Calculated properties

compound, space group, system, functional, result, experiment
Au3Ag, C2/m, -, DFT (PBEsol), enthalpy of formation -0.04 eV atom⁻¹, -
Mn2P, P-62m, -, DFT (PBE), N(E) within ~0.4 eV of E_F 0.866 states/eV per atom; spin polarization P close to the Fermi level 27.36 %; largest atomic spin magnetic moment 2.692 μ_B, "ordered moment 0.02 μB (hexagonal, for Mn, 4.2 K, Mn I site)"
Ge3C, P3m1, -, PET-OMat-S (machine-learned potential), volume per atom 17.6 A^3/atom, -
HfSiC2, P63mc, "neutral silicon-on-carbon antisite (next to 1 Hf and 3 Si), periodic cell with 32 atoms", DFT (PBEsol), average outward displacement of the defect's nearest neighbors 0.292 Å; largest atomic shift in the host crystal 0.740 Å, -